First-principles data

* diamond cubic Si (Fd-3m), As on Si's site next to interstitial N, charge +1, spin 1/2, about C1 symmetry, nucleus: Si with 4 Si at 2.37 to 2.46 Å, 3.3 Å from the atom with the most spin: HSE06 (remark: this charge is never the stable one) spin-up minus spin-down electron count in the atom's Voronoi cell 0.060 electrons, s-orbital spin population in the atom's PAW sphere 0.011 electrons, net p-electron spin within the atom's projector augmented-wave sphere 0.003 electrons, d-projected spin magnetization within the atom's PAW sphere 0.006 electrons